| compound | case | method | remark | Zn 1s BE shift (initial state only) vs. mean Zn BE of the defect-free film [eV] | initial-state ΔBE(Zn 1s) vs. the same atom without the defect [eV] |
|---|---|---|---|---|---|
| non-crystalline Ga-Zn oxide of metal composition Ga:Zn = 1:2 | Zn atom (bonded to 4 O; 3.59 Å from the defect) at an O vacancy (charge 0; the missing O was bonded to 1 Ga and 3 Zn; nearest metals Zn at 1.4 Å, Ga at 1.7 Å, Zn at 1.9 Å, Zn at 2.4 Å and Zn at 3.4 Å) | DFT-r2SCAN | not checked against measurements; a learned potential made the glass; with the core hole its sign may differ | 0.02 | -0.07 |
| non-crystalline In-Zn oxide of metal composition In:Zn = 1:3 | Zn atom (bonded to 5 O; 3.37 Å from the defect) at interstitial H (charge -1; as H on metal; nearest metals Zn at 1.6 Å, Zn at 1.7 Å, Zn at 2.0 Å, Zn at 2.6 Å and Zn at 3.4 Å) | DFT-r2SCAN | not checked against measurements; a learned potential made the glass; usually not the lowest form at this charge; without the cell's charged background, about 0.2 eV higher per unit of positive charge; with the core hole its sign may differ | -0.34 | -0.14 |
| non-crystalline In-Zn oxide of metal composition In:Zn = 1:1 | Zn atom (bonded to 4 O; 3.50 Å from the defect) at interstitial H (charge -1; as H on metal; nearest metals Zn at 1.6 Å, Zn at 1.7 Å, In at 3.3 Å, Zn at 3.5 Å and In at 3.6 Å) | DFT-r2SCAN | not checked against measurements; a learned potential made the glass; usually not the lowest form at this charge; without the cell's charged background, about 0.2 eV higher per unit of positive charge; with the core hole its sign may differ | -0.12 | -0.17 |
| amorphous oxide with a metal composition of In:Ga:Zn = 2:1:3 | Zn atom (bonded to 4 O; 3.45 Å from the defect) at an O vacancy (charge +2; the missing O was bonded to 2 In and 2 Zn; nearest metals In at 2.4 Å, In at 2.4 Å, Zn at 2.6 Å, Zn at 3.4 Å and Zn at 3.5 Å) | DFT-r2SCAN | not checked against measurements; a learned potential made the glass; without the cell's charged background, about 0.2 eV higher per unit of positive charge; with the core hole its sign may differ | 0.25 | 0.33 |
| amorphous Ga-Zn oxide (Ga:Zn = 1:5) | Zn atom (with a share of the trapped electrons; neighbours O at 1.99, 2.03 and 2.13 Å; nearest metal Ga at 2.47 Å; 2.48 Å from the defect) at interstitial H (charge -1; as a hydroxyl; nearest metals Zn at 2.4 Å, Ga at 2.4 Å, Zn at 2.5 Å, Zn at 2.7 Å and Zn at 2.7 Å) | DFT-r2SCAN | not checked against measurements; a learned potential made the glass; metals trap two of the electrons, and in HSE06 such forms are almost never as stable as charge +1; includes a lasting rearrangement of the glass; without the cell's charged background, about 0.2 eV higher per unit of positive charge; with the core hole its sign may differ | 0.68 | 0.95 |
| non-crystalline In-Zn oxide of metal composition In:Zn = 1:5 | Zn atom (bonded to 4 O; 3.08 Å from the defect) at interstitial H (charge +1; as a hydroxyl; nearest metals Zn at 2.2 Å, Zn at 2.4 Å, Zn at 2.5 Å, Zn at 2.6 Å and Zn at 3.0 Å) | DFT-r2SCAN | not checked against measurements; a learned potential made the glass; includes a lasting rearrangement of the glass; without the cell's charged background, about 0.2 eV higher per unit of positive charge; with the core hole its sign may differ | 0.10 | -0.05 |
| amorphous oxide with a metal composition of In:Ga:Zn = 1:3:6 | Zn atom (bonded to 4 O; to 5 O without the defect; 2.41 Å from the defect) at an O vacancy (charge +2; the missing O was bonded to 1 Ga and 2 Zn; nearest metals Zn at 2.3 Å, Zn at 2.4 Å, Ga at 2.5 Å, Zn at 2.9 Å and Ga at 3.0 Å) | DFT-r2SCAN | not checked against measurements; a learned potential made the glass; without the cell's charged background, about 0.2 eV higher per unit of positive charge; with the core hole its sign may differ | 0.18 | 0.62 |
| non-crystalline In-Zn oxide of metal composition In:Zn = 1:2 | Zn atom (bonded to 3 O; to 4 O without the defect; 2.74 Å from the defect) at interstitial H (charge -1; as a hydroxyl; nearest metals Zn at 2.2 Å, In at 2.5 Å, Zn at 2.5 Å, Zn at 2.6 Å and Zn at 2.7 Å) | DFT-r2SCAN | not checked against measurements; a learned potential made the glass; it may ionize in a larger cell; metals trap two of the electrons, and in HSE06 such forms are almost never as stable as charge +1; includes a lasting rearrangement of the glass; without the cell's charged background, about 0.2 eV higher per unit of positive charge; with the core hole its sign may differ | 0.44 | 0.46 |